Calculated properties

With DFT (PBEsol), we obtain for ordered In0.5Al0.5P (space group P3m1) a volume per atom of 22.8 Å³ per atom.